DFT results

Crystal, Symmetry, Case, Theory, Remark, Result
bare W(110), -, "tetrakis(ethylmethylamido)hafnium adsorbed on a full inhibitor layer of acetylacetone (enol) (bound by Hacac → C5H7O2* + ½ H2; 2.7 per nm²), less one molecule per cell,, 1.48 nm² cell", r2SCAN+rVV10, not checked against measurements, "adsorption energy for molecular (undissociated) adsorption, negative if favorable -1.07 eV"
amorphous Al2O3 surface bearing 7.2 OH groups per nm², -, "reaction O-[C4H12NSi]* + Mo(NMe2)4 → O-Mo(NMe2)3* + [C4H12NSi]NMe2 (Mo(NMe2)4 = tetrakis(dimethylamido)molybdenum) at a full inhibitor layer of bis(dimethylamino)dimethylsilane (bound by SiMe2(NMe2)2 + H* → SiC4H12N* + C2H7N; 1.8 per nm²), 10 Pa gas pressure, 1.11 nm² cell", transition-state theory on r2SCAN+rVV10, not checked against measurements; an unconfirmed saddle; its electronic state is in doubt; one patch of a glass that a learned potential made; the slab has a lower form; with estimated vibrations, "log₁₀ of the Arrhenius prefactor for the surface reaction starting from the adsorbed state, in s⁻¹, at 250 °C 9.4; log10 of the rate constant from the adsorbed state in s⁻¹ at 250 °C -15.2"
hexagonal La2O3, P-3m1, "F on O's site, on the 1a site with 6 La + 6 O neighbours at a mean 2.94 Å, with the pure elements as reservoirs", hybrid DFT (HSE06), a lower state may be missing; not checked against measurements, formation energy (EF = Eg/2) -1.65 eV; lowest-formation-energy charge state at midgap 1 e; defect formation energy at the valence band maximum (q = +1) -4.29 eV
CoSi, "P213, no. 198", "freestanding 1.08-nm-diameter nanowire oriented along the [100] direction, 38 atoms/cell, cell formula Co19Si19", DFT (r2SCAN), "magnetic here, unlike the bulk, perhaps spuriously", average bond length change upon relaxation from the ideal cut -0.7 %; max. NW cross-sectional width (nucleus to nucleus) 10.2 Å
Cu_4 cluster on the clean InP(110) surface, -, -, r2SCAN+rVV10, "this method missed its lab check; reactions weren't searched for, so a lower one may exist", energy of the surface-bond-breaking configuration relative to the lowest-energy intact configuration -0.41 eV
OH on clean α-MoO3(010), -, "not dissociated, surface concentration 0.77E14 cm-2", RPBE-D3//r2SCAN+rVV10, not checked against measurements, "energy of adsorption, negative when adsorption is favorable -0.18 eV"
"single hydrogen atom at an oxygen vacancy site in amorphous In-Ga-Zn oxide, cation ratio In:Ga:Zn = 1:3:6", -, -, HSE06 (relaxed in HSE06), "a learned potential made the glass; not checked against measurements; the RPA puts such levels lower in energy; some of its traps are shallow in r2SCAN, and may ionise in a larger cell", "standard deviation over sites of the Fermi level at which charge states +1 and -1 have equal formation energy 0.19 eV; σ[ε(+1/-1)] over sites, any downhill hops included for each charge state 0.17 eV"
InGaZnO4 with an amorphous structure, -, "Zn atom (bonded to 4 O; 2.64 Å from the defect) at an O vacancy (charge 0; the missing O was bonded to 1 Ga and 3 Zn; nearest metals Zn at 1.7 Å, Zn at 1.8 Å, Ga at 1.8 Å, Zn at 2.6 Å and In at 3.4 Å)", DFT (r2SCAN), such values missed their lab check; a learned potential made the glass, C_Q(⁶⁷Zn) -22.7 MHz; η (EFG) 0.89
2H-WSe2, -, Fe replacing W (FeW), hybrid DFT (HSE06), this method missed its lab check on levels, 0–0 transition energy for electron capture starting from charge state 0 0.87 eV; structural relaxation energy after a defect of charge 0 captures an electron 0.08 eV; luminescence band maximum for radiative capture of an electron by the defect with charge 0 0.79 eV; emission linewidth at 300 K for electron capture by the 0 charge state 0.15 eV
gas-phase dissociative electron attachment e⁻ + MoCp(OH) → Mo(OH)⁻ + Cp, -, -, ωB97M-V//ωB97X-D3(BJ), not checked against measurements, thermochemical threshold at 0 K 3.36 eV
TaC, "Fm-3m, no. 225", Mn in an interstitial position (Mn_{i}), DFT (r2SCAN), -, QTAIM atomic charge q(Mn) 0.53 e; μ(Mn) 1.49 μ_B; Ω_rel 17.4 Å^3; minimum Mn-C distance 1.93 Å; minimum Mn-Ta distance 2.30 Å
O vacancy with added 2 F near the interface of amorphous SiO2 on amorphous InGaZnO4 (model 2), -, 0.4 angstroms inside the SiO2 (amorphous) from interface 1, hybrid DFT (HSE06), one site in one model; shallow levels aren't counted, charge state stable throughout the band gap of amorphous InGaZnO4 0.00 e
lanthanum-doped wurtzite AlN (33.3% of cation sites), -, "(0001) film, 0% epitaxial strain, one Al32La16N48 SQS supercell, single-domain state", DFT (LDA), not checked against measurements, C11 197 GPa; C12 113 GPa; C13 106 GPa; C33 238 GPa; C44 40 GPa
polar orthorhombic (Pca21) HfO2 with Sc on 3.12% of the cation sites and F on 1.56% of the anion sites, -, "stress-free, one quasi-random Hf31ScO63F cell, single domain, axis 1 the long one and 3 along the polarization as counted from fluorite", DFT (r2SCAN), not checked against measurements, "piezo coefficient d33 -1.5 pm/V; piezo coefficient d31 -3.6 pm/V; piezo coefficient d32 -1.7 pm/V; piezo coefficient d15 -3.2 pm/V; piezo coefficient d24 6.3 pm/V; clamped-film piezoelectric coefficient d33,f along c -3.00 pm/V"
an isolated pair of neutral Na and Pb atoms, -, "lowest electronic state found, head-on collision, by centre-of-mass energy", scalar-relativistic Hartree-Fock, "not checked against measurements; lacks spin-orbit coupling, which matters here", r_min at 1 eV 2.191 Å; r_min at 3 eV 1.970 Å; r_min at 10 eV 1.641 Å; r_min at 30 eV 1.338 Å; r_min at 100 eV 1.047 Å
bare W(110) versus amorphous Si3N4 with 4.3 NH2 and 4.3 NH per nm², -, "initial uptake of Mo(CO)6 after the inhibitor pyrrole (100 Pa; a layer with a one-molecule gap in each cell wherever it stays), p_precursor = 10 Pa", transition-state theory on rev-vdW-DF2//r2SCAN+rVV10 (no better than guessing on published processes), "this method missed its lab check on sticking probabilities; first steps on ideal surfaces, not a film's selectivity; one patch of a glass that a learned potential made; the limits are for a further step that takes 1 s or no time; the slab has a lower form; this approach missed its lab check on selectivity; uptake on Si3N4 is rough; uptake on W(110) is rough", "lower limit of log_10[R_uptake(W(110))/R_uptake(Si3N4)] at 350 °C 2.7; log10(uptake rate on W(110) / uptake rate on Si3N4) at 350 °C, upper limit 5.5"
reaction Ti(N(CH3)2)2CpN* → Ti(N(CH3)2)2(Cp)* + N* on N/Ti-terminated TiN(100), -, -, optB88-vdW//rev-vdW-DF2, the same calculation in rev-vdW-DF2 missed its lab check; a much lower path may exist; DFT didn't follow the whole path, activation energy from the adsorbed reactant 2.42 eV
Mo(CH2CHCH2)Cp(CO)2 adsorbed on Mo(110) precovered with 1.7 (Cp) per nm², -, surface cell area 1.75 nm², RPBE//rev-vdW-DF2, the same calculation in rev-vdW-DF2 missed its lab check on clean surfaces; an adsorbed state may be short-lived, Ead (negative = bound) -1.71 eV
amorphous SiO2 with 4.1 OH per nm², -, "reaction O-[C3H9Si]* + Ru(EtCp)(dmpd) → O-Ru(EtCp)* + [C3H9Si]dmpd (Ru(EtCp)(dmpd) = (2,4-dimethylpentadienyl)(ethylcyclopentadienyl)ruthenium) at a full inhibitor layer of (dimethylamino)trimethylsilane (bound by SiMe3(NMe2) + H* → SiC3H9* + C2H7N; 2.8 per nm²), 1.45 nm² cell, gas at 10 Pa", transition-state theory on optB88-vdW//r2SCAN+rVV10, "not checked against measurements; from a constrained structure, not a true saddle; one patch of a glass that a learned potential made; the slab has a lower form; with estimated vibrations", log10 of the rate constant from the adsorbed state in s⁻¹ at 250 °C -24.2
substitutional Al on the Hf site at the 90° head-to-tail (011) domain wall of orthorhombic Pca2_1 HfO2, -, "twin variants related by b↔c under (a,c,b), charge q = -1, defect site (0, 0, 0) referred to the nonpolar parent cell, one defect for every 74 Å² of wall", r2SCAN+rVV10, "not checked against measurements; the periodic cell distorts the wall's potential step; the wall slides freely from some places; uncorrected for its images' field, which can attract the wall", "trapping energy of the defect at the domain wall, positive if attractive 0.326 eV"
PhEt adsorbed on Ru(10-11), -, PhEt: ethylbenzene, rev-vdW-DF2, -, nearest surface Ru distance from adsorbate C 2.15 Å; longest carbon-carbon bond length in the adsorbate 1.52 Å
B-N bond breaking by HF(aq) in SiBN modeled as a B(OH)2-NHSiH3 cluster, -, "associative alternative to the lowest reaction path identified, at 1 M etchant with 3 more explicit waters", DLPNO-CCSD(T)/CBS//B3LYP-D4 plus ωB97M-V/SMD solvation, this method missed its lab check, Gibbs free energy of activation ΔG‡ at 25 °C for the greatest climb from the reactants or any previously reached minimum 83.7 kJ mol⁻¹
N2H4/m-HfO2(-111) (clean surface), -, "not dissociated, surface concentration 0.76E14 cm-2", r2SCAN+rVV10, -, "energy of adsorption, negative when adsorption is favorable -2.09 eV"
gaseous IF3, -, name: iodine trifluoride, ωB97M-V//ωB97X-D3(BJ), -, I(5p) character of the hole left by vertical ionisation 70 %; F(2p) character of the hole left by vertical ionisation 29 %; root-mean-square orbital radius r_rms of the electron removed by vertical ionization 1.6 Å
Si3N4, -, "primary N recoil, β-Si3N4, 182-atom supercell, T = 0 K, site not on a 3-fold axis, coordinated by 3 Si, initial velocity along [-0.17 0.03 0.14 1], 56° from the vector to a bonded atom, Si lying 1.0 Å along and 1.4 Å off the recoil line", r2SCAN molecular dynamics, not checked against measurements; from the kinematics of one head-on collision with a free atom, minimum xenon ion kinetic energy to reach the recoil threshold for any stable defect 56.5 eV; threshold electron energy for any lasting knock-on damage 113 keV
O* on Al/Sc-terminated Al3Sc(111), -, "9 O adatoms per cell (10.3 nm⁻²), the most weakly bound one in its preferred site while the rest remain adsorbed", rev-vdW-DF2, "the layer reconstructs the surface, and other reconstructions may be lower", "largest shift in a host atom's position caused by all oxygen atoms in the cell 1.95 Å; lattice distortion energy of the host per cell, induced by all O atoms together 3.25 eV"
bare Cu(100), -, "ordered monolayer of the thiol C18H38S (R-SH → RS* + ½ H2, R = octadecyl), 3.94 molecules per nm², 1 per cell", r2SCAN+rVV10 on rev-vdW-DF2 geometries, not checked against measurements; without the metal adatoms that real thiolates bind, "ΔE_rxn per molecule (vs uncoated surface + gas, negative if favourable) -3.24 eV"
single gas-phase pair of neutral O and Ca atoms, -, "lowest state found, φ defined by V(r) = (Z_1Z_2e²/4πε_0r)φ(r)", scalar-relativistic r2SCAN, not checked against measurements, interatomic screening function at 1.4 Å separation -0.000781; interatomic screening function at 1.5 Å separation -0.00209
the gas-phase dissociation ReO3(OH)⁻ → ReO2(OH) + O⁻, -, -, ωB97M-V//ωB97X-D3(BJ), not checked against measurements, dissociation energy (T = 0 K) 5.87 eV
gas-phase dissociation BuPO3H2⁺ (rearranged) → CH3CHCH2CH2P(O)(OH)2 + H⁺, -, parent molecule: butylphosphonic acid, ωB97M-V//ωB97X-D3(BJ), not checked against measurements, dissociation energy (T = 0 K) 9.09 eV
fragmentation of adsorbed SiH2Cl2 into adsorbed SiHCl2 and one hydrogen adatom on the Si-terminated (111) face of C54 TiSi2 precovered with bromine at an areal density of 8.8 atoms/nm², -, surface cell area 1.36 nm², rev-vdW-DF2, "this method missed its lab check on clean surfaces' barriers; the surface itself rearranges; the layer rearranges into a higher form than its reference, and a lower one may exist; an adsorbed state may be short-lived; the layer has a lower arrangement that the search missed; counts from the reactant's rearranged layer; the top may be too high, as its layer is in a higher form than the reactant's; the search may have missed a lower arrangement of the layer; may include a further rebuilding of the surface; the layer is metastable", reverse reaction barrier with respect to separately adsorbed products 1.47 eV
wurtzite AlN, P63mc, "C on N's site, neutral, 1 unpaired electron", DFT (r2SCAN), -, C self-force constant along the softest principal axis 13.7 eV/Å²; C self-force constant in the principal direction of intermediate stiffness 17.7 eV/Å²; on-site spring constant k_max of carbon in the direction of greatest stiffness 23.0 eV/Å²